Calculated properties

At the r2SCAN+rVV10 level, ZrCp(NMe2)3 adsorbed on bare amorphous InGaZnO4 (coverage 0.86 per nm², reacted: split into ZrC9H17N2 (on O and Zn) and C2H6N (on Ga), 1 Zr-N bond opened) (remark: not checked against measurements; one small patch, and a learned potential made the glass; other products may be lower) shows a reactive adsorption energy from the gas (negative if exothermic) of -4.11 eV. According to HSE06-D3(BJ)//r2SCAN+rVV10, the etch step (*O)Si(OH)3 + H2O(g) → *OH + Si(OH)4(g) (H2O breaking the last Si-O back bond; once the site has reacted with 1 H2O) on α-quartz SiO<sub>2</sub>(0001) surface with 9.7 geminal OH groups per nm² (periodic slab with a lateral area of 1.44 nm²) has a computed electronic gap of the starting thin slab model, counting surface states of 7.48 eV, an E<sub>HOMO</sub> − E<sub>vac</sub> of the slab before reaction of -8.87 eV, a vacuum-aligned LUMO level of the starting slab of -1.39 eV, a computed HOMO–LUMO gap of the thin slab after the step (including surface states, any gaseous product removed) of 7.28 eV, an E<sub>HOMO</sub> − E<sub>vac</sub> of the slab (after the step, any gaseous product desorbed) of -8.75 eV and a lowest unoccupied orbital energy ε<sub>LUMO</sub> of the slab relative to E<sub>vac</sub> (post-step, any volatile product removed) of -1.48 eV.